Computed values

Ti2ZnN MAX phase, Si_Zn, 25% Si / WC / electronic density of states near the Fermi level (within about 0.4 eV): 0.522 states/eV per atom
Fe3 Ge2 Ni1 Zr3 [P31m], Al_Ge, 1 in 6 / GGA-PBEsol (remark: doubtful: it relaxed to a cell whose proportions differ from the given one's by over 8%) / electronic density of states near the Fermi level (within about 0.4 eV): 0.927 states/eV per atom / spin polarization around the Fermi energy: -18.07 % / net spin magnetisation per cell: 3.869 μB / highest spin moment of any atom: 0.957 μB
Al2 Ir3 Mn1 [P4/mmm], neutral Vac_Al, 24-atom cell / optB86b-vdW+SOC / electronic density of states near the Fermi level (within about 0.4 eV): 0.559 states/eV per atom / net spin magnetisation per cell: 0.466 μB / highest spin moment of any atom: 3.310 μB / max. abs. orbital moment on a single atom: 0.114 μB
CuNiP [F-43m], Au substituting for Ni, 1 in 8 / r2SCAN meta-GGA / electronic density of states near the Fermi level (within about 0.4 eV): 0.565 states/eV per atom
TiTa2Si4Ge2 [P1] / r2SCAN+rVV10 / electronic density of states near the Fermi level (within about 0.4 eV): 0.261 states/eV per atom
Ge1 Te2 Y3 [P-3m1], neutral H_i, 24-atom cell / vdW-DF3-opt2 / electronic density of states near the Fermi level (within about 0.4 eV): 0.316 states/eV per atom
Al1 Ti2 Zn1 [P4/mmm] / HSE06 hybrid DFT / electronic density of states near the Fermi level (within about 0.4 eV): 0.690 states/eV per atom
ZrCuGe [I4/mmm], Ga substituting for Ge, 25% Ga / HISS / electronic density of states near the Fermi level (within about 0.4 eV): 0.321 states/eV per atom
Ba2 Mg1 Sr8 [P4/mmm] / HSE06 hybrid DFT / electronic density of states near the Fermi level (within about 0.4 eV): 1.224 states/eV per atom
Ta8Nb5 [P-1], neutral Ta vacancy (site 3 of 4), 26-atom cell / GGA-PBEsol / electronic density of states near the Fermi level (within about 0.4 eV): 1.319 states/eV per atom
Ca3 Cu1 Ga3 Sn2 [P-62m] / optB88-vdW / electronic density of states near the Fermi level (within about 0.4 eV): 0.341 states/eV per atom
Al4 Cu2 Fe1 [I4/mmm], Si_Al, 1 in 20 / r2SCAN meta-GGA / electronic density of states near the Fermi level (within about 0.4 eV): 0.435 states/eV per atom